Calculated properties

Task: estimate the DFT-PBE result for Pb₂HfZrO₆ [I4/m].
Answer: orientationally averaged effective hole mass (harmonic average) 0.807 mₑ